{"formula": "Cu2PbGeCl6", "sg": "R-3", "xc": "GW (G0W0@HSE06)", "theoretical bandgap energy [eV]": 3.4}